cubic Ru₂HfSi (Fm3̄m), at 300 K | r2SCAN | median mean free path of heat carriers: 28 nm | median phonon group velocity (heat-carrying modes): 2.6 km/s | median phonon scattering time for heat-carrying modes: 11 ps
monoclinic SrGeV₂O₈ (C2/c), free carriers (electrons) | HSE06 with spin–orbit coupling | Seebeck coefficient α for a doping density of 1e+18/cm³ at room temperature: -730 μV/K | Seebeck coefficient α for a doping density of 1e+19/cm³ at room temperature: -532 μV/K | Seebeck coefficient α for a doping density of 1e+20/cm³ at room temperature: -334 μV/K | Seebeck coefficient α for a doping density of 1e+21/cm³ at room temperature: -145 μV/K
tetragonal BaMn₂AsP (I4mm), at 300 K | r2SCAN | a-axis lattice thermal conductivity of a single 100 nm grain: 3.9 W/(m K) | phonon thermal conductivity in the b direction inside one 100 nm grain: 3.9 W/(m K) | intragrain lattice thermal conductivity along c for a grain size of 100 nm: 1.7 W/(m K)
trigonal K₃V₃O₈ (P3̄m1) | r2SCAN+U (remark: without LO-TO splitting) | highest phonon wavenumber at q = 0 (without LO–TO splitting): 967 cm^-1
Y2Be2GeO7 (P-421m), at 600 K | r2SCAN | upper cut-off frequency enclosing 50% of the integrated spectral thermal conductivity κ(ω) for 100 nm grains: 79 cm^-1 | upper cut-off frequency enclosing 90% of the integrated spectral thermal conductivity κ(ω) for 100 nm grains: 388 cm^-1
tetragonal YInV₂O₈ (I4̄m2) | r2SCAN | centre wavenumber of the strongest Raman band: 58 cm^-1 | area percentage of the strongest Raman peak: 40 | Raman scattering efficiency S of the strongest mode: 630 ×10⁻⁹ per cm per sr | total Raman scattering efficiency S: 1600 ×10⁻⁹ per cm per sr | average ion-clamped dielectric constant: 4.25
cubic Mg₄B₆O₁₃ (I4̄3m) | r2SCAN | longitudinal e_max: 0.14 C/m2 | longitudinal piezoelectric d constant maximised over direction: 0.7 pC/N | maximum shear piezoelectric response d_shear: 1.3 pC/N | abs(d_h): 0.0 pC/N | largest longitudinal piezoelectric voltage constant: 12.5 mV m/N | max. coupling kt²: 0.1 %
tetragonal BaSrZr₂O₆ (P4/mmm) | r2SCAN (remark: has imaginary modes) | most imaginary phonon frequency: -134 cm^-1 | phonon cut-off frequency ν_max: 832 cm^-1 | highest zone-center longitudinal optical phonon frequency: 787 cm^-1
hexagonal Gd₃AlVS₇ (P6₃) | r2SCAN | specific heat at constant volume at 298 K: 0.348 J/g·K
monoclinic AlPSe (C2/m), at 600 K | r2SCAN+rVV10 | force from third-order IFCs as % of that from second-order IFCs at classical thermal displacements: 23 | percentage contribution of four-phonon processes to the scattering of heat-carrying phonons: 16 | percentage of κ_lat carried by phonon coherences: 2
SrPd4O8 (R-3m), at 300 K | r2SCAN | median mean free path of heat carriers: 25 nm | median phonon group velocity (heat-carrying modes): 2.7 km/s | median phonon scattering time for heat-carrying modes: 9.1 ps
Y3Ni6Al2 (Im-3m) | r2SCAN | energy of the highest-frequency phonon mode: 43 meV
triclinic MgMn₂(PO₄)₂ (P1̄), at 300 K | r2SCAN+U | force from third-order IFCs as % of that from second-order IFCs at classical thermal displacements: 13 | percentage contribution of four-phonon processes to the scattering of heat-carrying phonons: 8 | percentage of κ_lat carried by phonon coherences: 8
CdZnO2 (Pna21) | r2SCAN | vibrational free energy at 50 K: 53 meV/atom | vibrational free energy at 100 K: 49 meV/atom | vibrational free energy at 200 K: 35 meV/atom | vibrational free energy at 298 K: 13 meV/atom | vibrational free energy at 600 K: -94 meV/atom | vibrational free energy at 1000 K: -293 meV/atom
RhSbO4 (P21/c), at 600 K | r2SCAN | a-axis lattice thermal conductivity of a single 100 nm grain: 7.0 W/(m K) | phonon thermal conductivity in the b direction inside one 100 nm grain: 5.9 W/(m K) | intragrain lattice thermal conductivity along c for a grain size of 100 nm: 7.7 W/(m K)
cubic HfAuAl (F4̄3m) | r2SCAN | average vibrational frequency of the hafnium atoms: 131 cm^-1 | average vibrational frequency of the gold atoms: 119 cm^-1 | average vibrational frequency of the aluminum atoms: 266 cm^-1
Rb2Te2 (Pbam) | r2SCAN+rVV10 | phonon cut-off frequency ν_max: 165 cm^-1 | average phonon frequency ⟨ω⟩: 76 cm^-1 | Θ_D from the first moment of the phonon DOS: 145 K | largest frequency gap in the phonon band structure: 42 cm^-1 | ZPVE: 14.1 meV/atom | specific heat at constant volume at 298 K: 0.231 J/g·K
hexagonal Ge2Sb2Te5 (P-3m1) | r2SCAN+rVV10 | square root of the c-axis mean-square displacement (MSD) of Ge at 298 K: 0.148 angstrom | square root of the mean-square displacement (MSD) of Ge along an axis normal to c at 298 K: 0.124 angstrom | square root of the c-axis mean-square displacement (MSD) of Sb at 298 K: 0.156 angstrom | square root of the mean-square displacement (MSD) of Sb along an axis normal to c at 298 K: 0.106 angstrom | square root of the c-axis mean-square displacement (MSD) of Te at 298 K: 0.136 angstrom | square root of the mean-square displacement (MSD) of Te along an axis normal to c at 298 K: 0.102 angstrom
monoclinic Sr₂CaMgSe₄ (P2/m), at 300 K | r2SCAN+rVV10 | lattice thermal conductivity (k_L): 2.9 W/(m K) | isotopically pure κ_ph: 3.0 W/(m K) | κ_L at 100 nm grain size: 2.1 W/(m K) | phonon thermal diffusivity: 2.0 mm²/s | constant-volume heat capacity: 1.50 MJ/(m³ K) | anharmonic phonon line width in % of frequency (heat-capacity-weighted average): 2.8
cubic AsTe (Fm3̄m) | PBEsol with spin–orbit coupling | phonon energy ħω below which 50% of the resistivity ρ(77 K) arises: 12 meV
tetragonal Np₂Se₅ (P4₂/nmc) | r2SCAN | square root of the c-axis mean-square displacement (MSD) of Np at 298 K: 0.090 angstrom | square root of the mean-square displacement (MSD) of Np along an axis normal to c at 298 K: 0.089 angstrom | square root of the c-axis mean-square displacement (MSD) of Se at 298 K: 0.100 angstrom | square root of the mean-square displacement (MSD) of Se along an axis normal to c at 298 K: 0.091 angstrom
rhombohedral Sr₃Sc₄O₉ (R3), free holes | HSE06 with spin–orbit coupling (remark: The holes are so heavy that they may hop rather than move in bands, which the calculation assumes) | Seebeck coefficient α for a doping density of 1e+18/cm³ at 900 K: 882 μV/K | Seebeck coefficient α for a doping density of 1e+19/cm³ at 900 K: 684 μV/K | Seebeck coefficient α for a doping density of 1e+20/cm³ at 900 K: 486 μV/K | Seebeck coefficient α for a doping density of 1e+21/cm³ at 900 K: 289 μV/K
orthorhombic HfZr₂N₄ (Cmcm), free carriers (electrons) | HSE06 with spin–orbit coupling | Seebeck coefficient α for a doping density of 1e+18/cm³ at 900 K: -264 μV/K | Seebeck coefficient α for a doping density of 1e+19/cm³ at 900 K: -384 μV/K | Seebeck coefficient α for a doping density of 1e+20/cm³ at 900 K: -208 μV/K | Seebeck coefficient α for a doping density of 1e+21/cm³ at 900 K: -64 μV/K
tetragonal AgAlGeS₄ (I4̄), at 300 K | r2SCAN | lattice thermal conductivity (k_L): 2.4 W/(m K) | isotopically pure κ_ph: 2.4 W/(m K) | κ_L at 100 nm grain size: 1.4 W/(m K) | phonon thermal diffusivity: 1.5 mm²/s | constant-volume heat capacity: 1.60 MJ/(m³ K) | anharmonic phonon line width in % of frequency (heat-capacity-weighted average): 3.1
orthorhombic Zn₂SnO₄ (Cmmm), free carriers (electrons) | r2SCAN with spin–orbit coupling | Seebeck coefficient α for a doping density of 1e+18/cm³ at room temperature: -293 μV/K | Seebeck coefficient α for a doping density of 1e+19/cm³ at room temperature: -121 μV/K | Seebeck coefficient α for a doping density of 1e+20/cm³ at room temperature: -32 μV/K
tetragonal ordered Hg₀.₂₅Cd₀.₇₅Te (I4̄2m) | r2SCAN+rVV10 | single-axis rms displacement u_rms (Hg, 0 K): 0.048 angstrom | single-axis rms displacement u_rms (Cd, 0 K): 0.050 angstrom | single-axis rms displacement u_rms (Te, 0 K): 0.043 angstrom
orthorhombic AgAlS₂ (Pna2₁) | r2SCAN | powder SHG coefficient: 2.09 pm/V | maximum SHG coefficient d for parallel pump and harmonic polarizations: 4.59 pm/V | nonlinear optical Miller delta δ_M: 0.028 pm/V
LaHfF7 (P21) | r2SCAN (remark: signs depend on the cell's orientation) | piezoelectric stress coefficient e14: 0.03 C/m2 | piezoelectric stress coefficient e16: -0.16 C/m2 | piezoelectric stress coefficient e21: -0.14 C/m2 | piezoelectric stress coefficient e22: -0.25 C/m2 | piezoelectric stress coefficient e23: -0.09 C/m2 | piezoelectric stress coefficient e25: 0.01 C/m2
rhombohedral KPO₂NH (R3̄) | r2SCAN (remark: without LO-TO splitting) | highest phonon wavenumber at q = 0 (without LO–TO splitting): 3298 cm^-1
orthorhombic CsNH₂SO₃ (Pnma) | r2SCAN (remark: has imaginary modes) | highest polar LO phonon frequency: 3501 cm^-1
monoclinic Ca(BF₄)₂ (C2/m), free carriers (electrons) | HSE06 with spin–orbit coupling | Seebeck coefficient α for a doping density of 1e+18/cm³ at 600 K: -537 μV/K | Seebeck coefficient α for a doping density of 1e+19/cm³ at 600 K: -340 μV/K | Seebeck coefficient α for a doping density of 1e+20/cm³ at 600 K: -157 μV/K | Seebeck coefficient α for a doping density of 1e+21/cm³ at 600 K: -43 μV/K
matlockite-type BaHCl, free holes | HSE06 with spin–orbit coupling | Seebeck coefficient α for a doping density of 1e+18/cm³ at 900 K: 805 μV/K | Seebeck coefficient α for a doping density of 1e+19/cm³ at 900 K: 607 μV/K | Seebeck coefficient α for a doping density of 1e+20/cm³ at 900 K: 409 μV/K | Seebeck coefficient α for a doping density of 1e+21/cm³ at 900 K: 214 μV/K